[the relaxation of a second structure type (r²SCAN)] rocksalt LiI: calculated change of the functional's gap to the zinc-blende form = 0.06 eV, change of volume to the zinc-blende form = 20.8 %